Computed values

(10-10) NbC surface (space group P6_3/mmc), d_slab = 10.8 Å by r²SCAN -> surface formation energy 2.63 J/m2 [expt.: NbC (Fm-3m): mean surface energy 2.35 J/m²]
TiO2(B) (space group C2/m), (110) surface, 10.7 Å film by GGA-PBE (remark: doubtful: it includes the strain energy of another functional's geometry) -> surface formation energy 0.59 J/m2 [expt.: TiO2 (rutile, P42/mnm): mean surface energy 2.2 J/m² (surface enthalpy)]
(100) PbFCl-type ZrOS surface, d_slab = 9.0 Å by GGA-PBE -> surface formation energy 0.73 J/m2
(010) NiAuSn8 surface (space group C222), d_slab = 11.4 Å by DFT-LDA -> surface formation energy 0.50 J/m2
(100) D022-TiGa3 surface, d_slab = 3.7 Å by GGA-PBEsol -> surface formation energy 1.64 J/m2
HfVO4 (space group Cmmm), (100) surface, 6.5 Å film by MACE-MPA-0 (machine-learned potential) -> surface formation energy 0.30 J/m2
RuIrNiCu (space group Pmm2), (110) surface, 8.7 Å film by PET-OMat-S (machine-learned potential) -> surface formation energy 2.02 J/m2
(110) ordered KBr0.5I0.5 surface (space group P4/mmm), d_slab = 11.9 Å by GGA-PBE -> surface formation energy 0.12 J/m2
L12 FeNi3 (space group Pm-3m), (111) surface, 6.0 Å film by SevenNet-0 (machine-learned potential) -> surface formation energy 1.75 J/m2
(100) TaWSi4 surface (space group C2/m), d_slab = 4.0 Å by r²SCAN (remark: doubtful: it includes the strain energy of another functional's geometry) -> surface formation energy 2.26 J/m2
(010) ordered LiGa0.5Al0.5O2 surface (space group C2/m), d_slab = 5.8 Å by GGA-PBE -> surface formation energy 1.53 J/m2
(11-20) NaNCO surface (space group R3m), d_slab = 6.9 Å by r2SCAN+rVV10 (remark: doubtful: it includes the strain energy of another functional's geometry) -> surface formation energy 0.34 J/m2
(100) Cu2MnSn surface (space group Ama2), d_slab = 6.4 Å by GGA-PBEsol (remark: not the ground state) -> surface formation energy 1.19 J/m2
hcp Pd (space group P63/mmc), (10-10) surface, 18.8 Å film by GGA-PBEsol -> surface formation energy 1.68 J/m2 [expt.: Pd (fcc, Fm-3m): mean surface energy 2.1 J/m²]
(11-20) Cd2ZnS2Se surface (space group P3m1), d_slab = 8.3 Å by PET-MAD-S 1.6+D3(BJ) (machine-learned potential) -> surface formation energy 0.56 J/m2
(110) rock-salt ScN surface, d_slab = 9.6 Å by GGA-PBE -> surface formation energy 2.59 J/m2
(10-10) LuSc2N3 surface (space group P-3m1), d_slab = 11.2 Å by GGA-PBE (remark: doubtful: it includes the strain energy of another functional's geometry) -> surface formation energy 3.21 J/m2
Al5P2As3 (space group I-4m2), (100) surface, 7.9 Å film by GGA-PBEsol -> surface formation energy 0.86 J/m2
trigonal Te (space group P3121), (0001) surface, 9.9 Å film by PBEsol+SOC (remark: doubtful: it includes the strain energy of another functional's geometry) -> surface formation energy 0.39 J/m2
BiSb3Te6 (space group Cm), (010) surface, 8.5 Å film by GGA-PBEsol -> surface formation energy 0.34 J/m2
RbO (space group Immm), (100) surface, 6.2 Å film by SevenNet-l3i5 (machine-learned potential) -> surface formation energy 0.38 J/m2
(111) L12-ordered Fe3Pt surface, d_slab = 8.6 Å by MACE-MPA-0 (machine-learned potential) -> surface formation energy 1.79 J/m2
(110) zinc-blende AlAs surface (space group F-43m), d_slab = 22.3 Å by revTPSS (remark: doubtful: it includes the strain energy of another functional's geometry) -> surface formation energy 0.76 J/m2
Ga2PSb (space group R3m), (11-20) surface, 8.3 Å film by vdW-DF (remark: doubtful: it includes the strain energy of another functional's geometry) -> surface formation energy 0.45 J/m2